Computed values

In experiments on NiFe (tetrataenite, P4/mmm), the density is 8.275 g/cm³ (calculated from cell). We ran r2SCAN on NiFe [Pmma] and found that its ρ_calc is 8.45 g cm⁻³, its energy above the lowest-energy combination of other phases is 40 meV/atom, its cohesive energy is 4.72 eV atom⁻¹ and its density of states at the Fermi level is 0.51 per eV per atom.
We ran r2SCAN on Sc3O4 [C2/c] and found that its ρ_calc is 3.72 g cm⁻³, its energy above the lowest-energy combination of other phases is 54 meV/atom and its cohesive energy is 6.97 eV atom⁻¹.
We ran r²SCAN+U on Mo2AlFeNa2O10 [P1] and found that its ρ_calc is 3.79 g cm⁻³ and its energy above the lowest-energy combination of other phases is 68 meV/atom.
In the lab, CoBr2 (hexagonal, P-3m1) shows a density of 4.91 g/cm³ (298 K). When CoBr2 [Ibam] is calculated with r²SCAN+U, the ρ_calc is 3.67 g cm⁻³.